formula; space group; system; method; remark; result
NbTaZnO₆; C2/m; -; r2SCAN0; -; enthalpy of formation -2.75 eV atom⁻¹
W₄N₇₁H; P1; -; HSE06+D3; the magnetic order is undecided; net spin moment 0.03 Bohr magnetons per atom
UTl₄O₅; I4/m; -; r2SCAN; -; "mass density 9.59 g/cm^3; cohesive energy of the solid 4.62 eV atom⁻¹"
VP₂O₇; P1̄; (011)-oriented surface; r2SCAN; -; surface energy 0.84 J/m^2
Co₅MnLu₂B₂; P4/mbm; -; r2SCAN; -; "mass density 10.05 g/cm^3; energy relative to competing phases 48 meV atom⁻¹; cohesive energy of the solid 5.11 eV atom⁻¹; density of states at the Fermi level 0.34 per eV per atom"
Ta₂CsO₅F; P4₁2₁2; -; r2SCAN; -; net spin moment 0.00 Bohr magnetons per atom
Cd₂Ru₄Ta₃; I4/mmm; -; r2SCAN; -; "mass density 13.10 g/cm^3; cohesive energy of the solid 5.99 eV atom⁻¹; density of states at the Fermi level 0.34 per eV per atom"
Gd2VO2Se2; R-3m; -; r2SCAN; -; enthalpy of formation -2.68 eV atom⁻¹